Simulation summary

Q: What does RPBE give for Ge₄Ta₃Zr₂ (space group P2₁/c, No. 14) (compare: elements)?
A: The RPBE equilibrium volume is 17.97 Å3/atom and the RPBE formation energy is -0.581 eV/atom.

Q: What does RPBE give for CrNi₄ (space group I4/m, No. 87) (compare: elements)?
A: The RPBE equilibrium volume is 11.31 Å3/atom, the RPBE formation energy is -0.002 eV/atom and the maximum atomic moment m_max at the RPBE level is 1.59 Bohr magnetons.

Task: estimate the RPBE result for IrZr₄ (space group I4/m, No. 87) (compare: mixture).
Answer: RPBE equilibrium volume 21.31 Å3/atom and RPBE formation energy -0.374 eV/atom